Computed values

- AgScTe2 (No. 160): r²SCAN+rVV10 V/N 28.8 Å^3/atom
- Y2Pd4InSi3 (No. 115): DFT-r2SCAN 400–700 nm absorption cross section per volume of a sphere in water in the small-particle limit 26 μm²/μm³, 700–1350 nm absorption cross section per volume of a sphere in water in the small-particle limit 6.8 μm²/μm³
- NaLi2UCl6 (No. 146): r²SCAN+U U 6d electron count per atom (filled states) 1.6, U 5f electron count per atom (filled states) 3.2, occupied U 5f band centre relative to the VBM -0.07 eV, Cl 3p electron count per atom (filled states) 5.6, occupied Cl 3p band centre relative to the VBM -4.07 eV
- Ra2CuCl6 (No. 14): r²SCAN+rVV10 saturation magnetization 0.045 T
- YHf2Zn6 (P6/mmm): DFT-r2SCAN ε″ (interband, 3 eV) 8.2, ε″ (interband, 5 eV) 12
- PbNb3S6 (No. 193): DFT-r2SCAN formation energy -1.23 eV/atom
- BaBiS3 (P212121): r²SCAN+rVV10 m_e* along a 0.65 m_e, electron effective mass m_e* along the b direction 4.0 m_e, electron effective mass along c 5.7 m_e
- black P (No. 64): HSE06 + spin-orbit coupling smallest eigenvalue of the electron effective-mass tensor 0.14 m_e, largest principal electron effective mass 1.2 m_e, electron effective mass for density of states calculations 0.29 m_e, effective conduction band density of states (300 K) 3.9e+18 cm⁻³, hole effective mass 0.25 m_e, hole effective mass along the lightest direction 0.12 m_e; vs measured: electron mass = 0.291 m_e (black phosphorus, single crystal, cyclotron mass, field perpendicular to ac plane, 1.3-3.2 meV, cyclotron resonance), hole mass = 0.222 m_e (black phosphorus, single crystal, cyclotron mass, field perpendicular to ac plane, 1.3-3.2 meV, cyclotron resonance)
- NaCrHf2F11 (No. 2): r²SCAN+U shifted to the HSE06 gap refractive index at 42° from [001] at a wavelength of 589 nm 1.46, principal refractive index at 589 nm (21° from b) 1.48, refractive index at 589 nm nearly normal to the bc plane 1.48
- ScCo2Ga (No. 123): DFT-r2SCAN 400–700 nm absorption cross section per volume of a sphere in water in the small-particle limit 12 μm²/μm³, 700–1350 nm absorption cross section per volume of a sphere in water in the small-particle limit 3.5 μm²/μm³
- RaPbZrTiO6 (No. 99): DFT-HSE06 theoretical band gap E_g 3.06 eV
- Pd2Pt3B2 (C2/m): DFT-r2SCAN K_0 182 GPa
- CsRb2Tl3F6 (No. 12): r²SCAN shifted to the HSE06 gap refractive index at 32° from [001] at a wavelength of 589 nm 1.75, index of refraction at 589 nm along a principal axis tilted 45° from a 1.78, index of refraction along b at a wavelength of 589 nm 1.78
- FeP4O12 (C2/c): DFT-HSE06 highest Fe on-site moment magnitude within atom-centered spheres 4.12 μB, highest O on-site moment magnitude within atom-centered spheres 0.25 μB
- ZrTiS4 (P-3m1): r²SCAN+rVV10 theoretical V(∂E_g^dir/∂V) 3.95 eV, bulk modulus 31.1 GPa
- CrAm2SbO7 (Imma): r²SCAN+U hole effective density of states (Nv) at 300 K 1e+20 cm⁻³, spacing between the uppermost valence band and the next one of like spin 0.10 eV, ΔE to VB top of opposite spin 0.91 eV
- Ba3Au2Si4 (No. 12): DFT-r2SCAN elastic tensor component C44 33.9 GPa, elastic tensor component C55 38.7 GPa, elastic tensor component C66 34.7 GPa, elastic tensor component C15 -4.1 GPa, elastic tensor component C25 -7.7 GPa, elastic tensor component C35 -9.6 GPa
- DyAgSn (No. 186): DFT-r2SCAN first-neighbor distance r(Ag–Sn) 2.80 Å, first-neighbor distance r(Dy–Ag) 3.03 Å
- TaNi4Pd (No. 216): r²SCAN + spin-orbit coupling m_orb(Ni) for M ∥ a 0.010 μB
- KAmSiS4 (No. 4): r²SCAN+rVV10 net magnetization 0.86 μ_B/atom
- NiRh9Ir2 (No. 123): DFT-r2SCAN avg. Bader vol. (Ni) 10.5 Å³, avg. Bader vol. (Rh) 13.6 Å³, avg. Bader vol. (Ir) 15.2 Å³
- PrNdO2Cl2 (P4mm): r²SCAN shifted to the HSE06 gap (remark: 4f levels left out) direct absorption edge (α = 1 μm⁻¹) 6.67 eV, theoretical onset energy in excess of the band gap E_g 0.65 eV, direct absorption edge (α = 10 μm⁻¹) 6.90 eV, 589 nm absorption coefficient due to k-conserving transitions 0.00 per μm, photovoltaic efficiency limit of a 0.5 μm film from direct optical transitions 0.0 %
- MgF2·2H2O (No. 12): r²SCAN+rVV10 magnesium electric field gradient (V_zz) 0.97 ×10²¹ V/m², η_Q(Mg) 0.23, Mg quadrupolar coupling constant C_Q (absolute value) 4.66 MHz, highest Mg NQR frequency 1.38 MHz, oxygen electric field gradient (V_zz) -14.8 ×10²¹ V/m², η_Q(O) 0.70
- Pd9AgBi2 (No. 123): DFT-r2SCAN avg. Bader charge (Pd) -0.18 e, avg. Bader charge (Ag) 0.13 e, avg. Bader charge (Bi) 0.72 e
- CaCrO3 (No. 2): r²SCAN+U shifted to the HSE06 gap theoretical onset energy in excess of the band gap E_g 0.06 eV, direct absorption edge (α = 10 μm⁻¹) 2.47 eV, 589 nm absorption coefficient due to k-conserving transitions 0.00 per μm, photovoltaic efficiency limit of a 0.5 μm film from direct optical transitions 13.9 %
- Mg2RuIrSn4 (No. 38): DFT-r2SCAN resistivity × MFP, worst axis 36.3 ×10⁻¹⁶ Ω m²
- CuMnFeTe3 (No. 11): r²SCAN+rVV10 density of states at the Fermi energy 0.34 per eV per atom
- La2MnSi2 (C2/m): DFT-r2SCAN slope of ln(magnetic moment) vs. ln(volume) 0.41, bulk modulus 63.6 GPa
- cavoite (CaV3O7): r²SCAN+U electron effective mass for density of states calculations 16 m_e, effective conduction band density of states (300 K) 1.6e+21 cm⁻³, separation between the lowest conduction band and the next one of the same spin 0.00 eV, hole effective mass 11 m_e, hole density-of-states effective mass 11 m_e, hole effective density of states (Nv) at 300 K 9.6e+20 cm⁻³
- MgAg4Bi (No. 216): DFT-r2SCAN shear elastic modulus 21.9 GPa, Young's modulus of elasticity 60.0 GPa, Poisson's ratio 0.37, ρ 9.00 g/cm^3, bulk modulus 78.3 GPa, elastic anisotropy (universal index) 0.17
- calcite-type VBO3 (No. 167): r²SCAN+U B quadrupolar coupling constant C_Q (absolute value) 2.81 MHz, highest B NQR frequency 1.41 MHz, oxygen electric field gradient (V_zz) -6.57 ×10²¹ V/m², η_Q(O) 0.51, O quadrupolar coupling constant C_Q (absolute value) 4.07 MHz, highest O NQR frequency 1.17 MHz
- CrRu4Ga3 (No. 139): DFT-r2SCAN N_3d(E_F) of Cr in states/(eV·Cr atom) 1.26, N_4d(E_F) of Ru in states/(eV·Ru atom) 1.08, N_4s(E_F) of Ga in states/(eV·Ga atom) 0.039, N_4p(E_F) of Ga in states/(eV·Ga atom) 0.17